First-principles data

Task: estimate the HSE06+D3 result for InAlS2Se [Cmc21] (+3% biaxial strain in the (010) plane).
Answer: longest center-to-vertex distance in the Al coordination polyhedron 2.435 Å and perpendicular strain ε_⊥ along the (010) normal -2.449 %

Q: What does HSE give for Sc₄AsTeSe₃ [No. 2] (ordering with P1̄ symmetry, 44% of pairs unlike)?
A: The density of states within about 0.4 eV of the Fermi energy is 0.285 states/eV per atom.

Task: estimate the mBJ result for Sr₄Zr₃SnO₁₂ [No. 123] (2 GPa).
Answer: effective mass of electrons 0.59 m0

Task: estimate the SOGGA11 result for Cd6S2SeTe3 [P3m1] (-2.4% biaxial strain in the (10-10) plane).
Answer: ΔE vs. the undeformed cell 8.801 meV per atom and ⟨σ_∥⟩ (tension positive) -1.486 GPa